Calculated properties

We ran r²SCAN with HSE06's edges on CaCdHf2O6 [R-3, No. 148] (partner: Ru(0001)) and found that its electron SBH on Ru(0001) (r2SCAN, HSE06-corrected band edges) is 3.16 eV and its hole injection barrier EF − E_VBM at the junction with Ru(0001) (r2SCAN, HSE06-corrected band edges) is 2.10 eV.